Simulation summary

Formula  Symmetry  System  Method  Calculated minimum direct energy gap [eV]  measured
trigonal MgBeHg₂Te₄  P3m1, trigonal  -  r²SCAN0  1.873  -
tetragonal Ba₂HfO₄  I4/mmm, tetragonal  -  GW (G0W0@PBE)  4.969  -
wurtzite cadmium(II) sulfide  P6₃mc, hexagonal  biaxial ε∥ = +2%, (101̄0) plane  rSCAN  1.337  unstrained CdS (hexagonal, P63mc): band gap = 2.42 eV
monoclinic In₂Al₆AsPSb₆  Cm, monoclinic  -4.5% biaxial (001) strain at constant perpendicular cell length  r²SCAN  0.359  -